DFT results

[PET-MAD-S 1.6 (machine-learned potential)] Ga2Se2S3 [Cm, No. 8] (remark: doubtful: the cell and its end members may not have kept one structure): mixing energy relative to Ga2Se5 and Ga2S5 in the I4/m structure = -56.72 meV atom⁻¹